Computed values

| Crystal | Case | Theory | Remark | Binding energy (positive if bound) relative to interstitial H 6.0 Å into the amorphous InGaZnO4 (Fermi level at the VBM of amorphous InGaZnO4) [eV] | Binding energy (positive if bound) relative to interstitial H 6.0 Å into the amorphous InGaZnO4 (Fermi level at mid-gap of amorphous InGaZnO4) [eV] | Binding energy (positive if bound) relative to interstitial H 6.0 Å into the amorphous InGaZnO4 (Fermi level at the CBM of amorphous InGaZnO4) [eV] |
|---|---|---|---|---|---|---|
| substitutional W on an Ga site with added H near the amorphous SiO₂/amorphous InGaZnO₄ interface | in the amorphous InGaZnO₄, 6.1 Å away from interface 1 | r²SCAN | one site in one model; includes a wider rearrangement of the stack; an unsure charge correction; the passivant doesn't stay bonded at the defect; not checked against measurements | -0.32 | -0.32 | -0.32 |